A surface Al atom (bonded to 8 Al, and to O of the adsorbate; level with the adsorbate-free surface's top heavy atom; one of 2 alike) beside the adsorbed product of the step OMe* → H2C=O* + H* (earlier: OMe is adsorbed alone) on Al(111) (clean surface) (coverage 0.91 per nm²) was studied in PBEsol ΔSCF on r²SCAN+rVV10 geometries (remark: its lab check passed, but had no case like this; the product may have lower forms), where its Al 2p3/2 BE (vs. EF, one-point calibration to experiment) equals 73.12 eV and its Al 2p3/2 core-level shift with respect to the substrate line equals 0.48 eV.
Within HSE06 ΔSCF on r²SCAN+rVV10 geometries, an Al atom (in CH6AlN2; bonded to N and C, and to 2 N of the surface) of the adsorbed product of the step N-AlMe2* + N2H4 → N-AlMe(NHNH2)* + CH4 (earlier: AlMe3 monomer binds at N-H and loses Me as CH4) on AlN(10-10), with one NH2 on each top Al and one H on each top N (coverage 1.08 per nm²) (remark: its lab check passed, but had no case like this; its calibration, in a metal, may not carry over; the product may have lower forms) is found to have an Al 2p3/2 binding energy (referenced to the vacuum level of the adsorbate-free surface, calibrated to one measured line) of 77.24 eV.